crystal; theory; remark; static dielectric constant
a-Ge22Te66Se12; DFT (r2SCAN); a learned potential made the glass; 24.5